First-principles data

- Mo2Al2C [P63/mmc, #194]: AM05 computed electronic band gap 0.00 eV
- ordered Cs2Mg0.5Cd0.5Sn [C2/m, #12], ordered, space group C2/m, 33% unlike pairs: HSE06 hybrid DFT computed electronic band gap 0.71 eV
- CrSCl [Pmmn]: PBEsol+DMFT computed electronic band gap 1.33 eV
- C3H5N9 [P-1, #2], at a pressure of 1.5 GPa: revTPSS computed electronic band gap 3.32 eV